First-principles data

| compound | functional | remark | ΔEv (bottom layer relative to the top layer) [eV] |
|---|---|---|---|
| PbFI/GeH van der Waals heterostructure | r2SCAN+rVV10 with HSE06 band edges | this method failed a lab check: barrier for holes | 1.85 |